[DFT-LDA] (110) cubic GeNiSi surface (F4̄3m, #216), slab thickness = 5.9 Å: work function φ = 5.05 eV
[PBE+D3(BJ)] GaSe, Hg-on-Ga substitution in a sheet, -1% in-plane biaxial strain, 12.5% Hg doping (remark: doubtful): work function φ = 5.77 eV
[DFT (PBE)] LuHf2Zr (P-6m2), (11-20) surface, 4.8 Å film: work function φ = 3.15 eV
[DFT (PBEsol)] (010) orthorhombic Fe₃Co surface (Cmmm, #65), slab thickness = 7.9 Å: work function φ = 4.99 eV
[DFT (PBE)] (110) orthorhombic Ba₂InBi surface (Amm2, #38), slab thickness = 5.4 Å: work function φ = 2.89 eV
[DFT (PBEsol)] (111) AuCu3-type YIn₃ surface (Pm3̄m, #221), slab thickness = 7.9 Å: work function φ = 3.98 eV
[DFT (PBEsol)] NiP₂, (001) slab, thickness ≈ 14 Å: work function φ = 4.97 eV
[DFT (PBE)] NaHg2 (P6/mmm), (10-10) surface, 9.0 Å film: work function φ = 3.74 eV
[DFT (PBE)] NiAs₂, (001) slab, roughly 9 Å in thickness, outermost Ni sites occupied by Co: work function φ = 4.47 eV
[DFT (PBEsol)] (100) tetragonal ScCu₂PS₂ surface (I4/mmm, #139), slab thickness = 7.3 Å: work function φ = 5.82 eV
[DFT (PBE)] (112̄0) hexagonal TaS surface (P6̄m2, #187), slab thickness = 9.8 Å: work function φ = 4.00 eV
[DFT (PBE)] (110) orthorhombic PdNiAg₂ surface (Pmmm, #47), slab thickness = 9.1 Å: work function φ = 4.74 eV
[DFT (PBE)] (101̄0) hexagonal MnPdGe surface (P6̄2m, #189), slab thickness = 16.0 Å: work function φ = 4.42 eV
[r2SCAN meta-GGA] PdSn₄, (110) slab, roughly 8 Å in thickness, outermost Sn sites occupied by Pb: work function φ = 3.95 eV
[r2SCAN meta-GGA] (100) tetragonal LuOs₂Si₂ surface (I4/mmm, #139), slab thickness = 8.2 Å: work function φ = 4.67 eV
[DFT (PBE)] (001) tetragonal Zr₃CN₂ surface (I4/mmm, #139), slab thickness = 20.8 Å: work function φ = 2.35 eV
[PBE+D3] (100) orthorhombic BaSi surface (Cmcm, #63), slab thickness = 5.0 Å: work function φ = 2.32 eV
[DFT (PBE)] (100) monoclinic CoPdGe₂ surface (P2₁, #4), slab thickness = 14.3 Å: work function φ = 4.64 eV
[DFT (PBE)] Hf₄PtCd, (100) slab, thickness ≈ 12 Å, indexed as {001} in the underlying tetragonal cell, Zr substituted for the outermost Hf: work function φ = 3.97 eV
[DFT (PBE)] (010) monoclinic ordered Ta₀.₅Nb₀.₅P₂ surface (Cm, #8), slab thickness = 8.1 Å: work function φ = 4.30 eV
[DFT (PBEsol)] (010) monoclinic ordered Zr₀.₂₅Ti₀.₇₅N surface (C2/m, #12), slab thickness = 4.6 Å: work function φ = 3.14 eV
[r2SCAN meta-GGA] (112̄0) trigonal AgInSn surface (P3m1, #156), slab thickness = 5.2 Å (remark: doubtful): work function φ = 4.28 eV
[DFT (PBEsol)] C54 TiGe2 (Fddd), (100) surface, 6.3 Å film: work function φ = 4.07 eV
[DFT (PBE)] (001) bcc Fe surface (Im3̄m, #229), slab thickness = 7.2 Å: work function φ = 3.90 eV; vs lab value: work function 4.68 eV (bcc, single crystal, (001) face)
[DFT (PBEsol)] NbWGeSi3 (Amm2), (010) surface, 6.9 Å film: work function φ = 4.31 eV
[DFT-LDA] Sn₃S₅Se, I-on-S substitution (site 1 of 2) in a sheet, x_I = 5%: work function φ = 5.41 eV
[DFT (PBEsol)] (110) orthorhombic KHg₂ surface (Imma, #74), slab thickness = 8.6 Å: work function φ = 2.87 eV
[DFT (PBEsol)] (112̄0) hexagonal ordered TiSi₀.₅Ge₀.₅ surface (P6̄m2, #187), slab thickness = 5.2 Å: work function φ = 3.88 eV
[DFT (PBE)] PtCdPb, (110) slab, roughly 9 Å in thickness, outermost Cd sites occupied by Li: work function φ = 4.06 eV
[rSCAN] (0001) trigonal Te surface, slab thickness = 17.9 Å: work function φ = 5.18 eV; vs lab value: Te (P3121): work function 4.7 eV (polycrystal, preferred literature value)
[DFT (PBE)] (112̄0) WC-type TaN surface, slab thickness = 10.2 Å: work function φ = 4.51 eV; vs lab value: TaN (phase not stated): work function 4.3 eV (film, approximate, gate metal)
[DFT (PBE)] (112̄0) trigonal NiAuSn₂ surface (P3̄m1, #164), slab thickness = 8.4 Å: work function φ = 4.49 eV